formula, case, method, remark, result
nickel-containing Σ = 7 (321)[-111] symmetrical tilt boundary in body-centred cubic W, "replacing W, 5.32 solute atoms per nm²", LAK + Landauer transport, the same calculation in r2SCAN missed its lab check on pure metals' clean boundaries; the solute changed the boundary's structure; may not be converged, increase in resistance-area product over the clean boundary 0.64 fΩ m²; ASR (area-specific resistance) 2.01 fΩ m²; average probability of electron reflection 59.3 %; Landauer conductance per unit area 0.2950 ×10¹⁵ S/m²
gaseous AlMe(OH2), name: aqua(methyl)aluminium, ωB97M-V//ωB97X-D3(BJ), -, ΔE for cation relaxation from the neutral equilibrium structure -0.33 eV